Calculated properties

A Ga atom (bonded to 4 O at 1.83 to 1.89 Å) in amorphous In-Ga oxide (In:Ga = 1:2) (defect-free, quenched sample 8) was studied in LAK on r2SCAN geometries (remark: such values missed their lab check; a learned potential made the glass), where its ⁷¹Ga quadrupolar coupling constant C_Q equals 23.2 MHz.

Within LAK on r2SCAN geometries, a Ga atom (bonded to 4 O; 3.69 Å from the defect) at interstitial H (charge -1; as H on metal; nearest metals Zn at 1.6 Å, Zn at 1.8 Å, Ga at 2.8 Å, Zn at 2.9 Å and Zn at 2.9 Å) in a-GaZnO (Ga:Zn = 1:1) (remark: such values missed their lab check; a learned potential made the glass; usually not the lowest form at this charge) is found to have a ⁷¹Ga quadrupolar coupling constant C_Q of -8.3 MHz.

A Ga atom (bonded to 6 O; 3.27 Å from the defect) at an O vacancy holding two H (charge 0; as two H on metals; the missing O was bonded to 1 In and 2 Ga; nearest metals Ga at 2.0 Å, In at 2.0 Å, Ga at 2.4 Å, Ga at 3.0 Å and Ga at 3.2 Å) in a-InGaO (In:Ga = 1:5) was studied in LAK on r2SCAN geometries (remark: such values missed their lab check; a learned potential made the glass), where its ⁷¹Ga quadrupolar coupling constant C_Q equals -17.8 MHz.

Within HSE06 on r2SCAN geometries, a Ga atom (bonded to 4 O; 3.08 Å from the defect) at an O vacancy holding one H (charge +1; as H on metal; the missing O was bonded to 2 Ga and 1 Zn; nearest metals Ga at 1.7 Å, Zn at 2.0 Å, Ga at 2.5 Å, Zn at 2.9 Å and Ga at 3.1 Å) in amorphous Ga-Zn oxide (Ga:Zn = 2:1) (remark: such values missed their lab check; a learned potential made the glass; includes a lasting rearrangement of the glass; the sign means little, as η is near 1) is found to have a ⁷¹Ga quadrupolar coupling constant C_Q of 10.4 MHz.

Within HSE06 on r2SCAN geometries, a Ga atom (neighbours O at 1.81, 1.85 and 1.95 Å; H at 1.55 Å; nearest metal Ga at 2.73 Å; 1.55 Å from the defect) at an O vacancy holding one H (charge +1; as H on metal; the missing O was bonded to 3 Ga; nearest metals Ga at 1.6 Å, Ga at 2.0 Å, Ga at 3.0 Å, Ga at 3.1 Å and Zn at 3.3 Å) in a-GaZnO (Ga:Zn = 5:1) (remark: such values missed their lab check; a learned potential made the glass; includes a lasting rearrangement of the glass) is found to have a ⁷¹Ga quadrupolar coupling constant C_Q of 32.0 MHz and an electric-field-gradient (EFG) asymmetry η of 0.82.

A Ga atom (bonded to 6 O; to 5 O without the defect; 2.05 Å from the defect) at an O vacancy (charge +2; the missing O was bonded to 1 In, 2 Ga and 1 Zn; nearest metals In at 2.0 Å, Ga at 2.0 Å, Zn at 2.2 Å, Ga at 2.4 Å and Ga at 3.4 Å) in amorphous mixed oxide of indium, gallium and zinc in the atomic proportions 2:3:1 was studied in HSE06 on r2SCAN geometries (remark: such values missed their lab check; a learned potential made the glass; includes a lasting rearrangement of the glass), where its ⁷¹Ga quadrupolar coupling constant C_Q equals 11.1 MHz.

A Ga atom (bonded to 4 O; 3.89 Å from the defect) at interstitial H (charge -1; as H on metal; nearest metals In at 1.8 Å, In at 2.2 Å, Ga at 3.0 Å, Zn at 3.6 Å and In at 3.7 Å) in amorphous In-Ga-Zn oxide (In:Ga:Zn = 3:2:1) was studied in HSE06 on r2SCAN geometries (remark: such values missed their lab check; a learned potential made the glass; usually not the lowest form at this charge; includes a lasting rearrangement of the glass), where its ⁷¹Ga quadrupolar coupling constant C_Q equals 24.4 MHz.

Within DFT-r2SCAN, a Ga atom (bonded to 5 O; 3.47 Å from the defect) at interstitial H (charge -1; as a hydroxyl; nearest metals Ga at 2.5 Å, Ga at 2.5 Å, Ga at 2.7 Å, Ga at 2.9 Å and Ga at 3.1 Å) in amorphous Ga2O3 (a-Ga2O3) (remark: such values missed their lab check; a learned potential made the glass; metals trap two of the electrons) is found to have a ⁷¹Ga quadrupolar coupling constant C_Q of 27.3 MHz and an electric-field-gradient (EFG) asymmetry η of 0.25.